Computed values

CrFeIr2 (Pmmm, No. 47) by DFT (PBEsol) → a-axis length 2.650 Å, b 3.608 Å, cell parameter along the c axis 5.312 Å, ρ_calc 16.10 g/cm3, average nearest-neighbor distance 2.602 Å, minimum distance from Cr to its nearest neighbors 2.601 Å
Nb2CoCu (I4/mmm, No. 139), uniaxial [110] strain of -3% by hybrid DFT (HSE06) → computed band gap 0.0 eV
SiCl2F3Br (Cmce), at 0.5 GPa by r2SCAN+D3(BJ) → hole effective mass (harmonic mean over directions) 2.543 m₀
Pt2PdSe6 (P-31m, No. 162), ordered P-31m structure with 33% unlike-atom pairs by MACE-MPA-0 (machine-learned potential) (remark: doubtful: it includes the strain energy of another functional's geometry) → energy per atom referenced to the P-31m-ordered phase with 67% unlike pairs 3.790 meV/atom
Ir2CuAl4 (R-3m, No. 166) by GAM → E_f -0.4 eV per atom
TiTaNiAl5 (P4/mmm, No. 123) by SevenNet-0 (machine-learned potential) → C11 160.5 GPa, C12 174.9 GPa, C13 103.3 GPa, C33 188.8 GPa, C44 25.48 GPa
Sc5P4S (I4/mmm, No. 139) by DFT (r2SCAN) → E_f -1.8 eV per atom
L12 PdCu3, -3% uniaxial deformation along [111], cell otherwise fixed by vdW-DF2 → N(E) within ~0.2 eV of EF 0.355 states/eV per atom, average electron speed at the Fermi level 7.181 10⁵ m/s, elastic strain energy 7.578 meV/atom, applied uniaxial stress (σ > 0 for tension) -5.828 GPa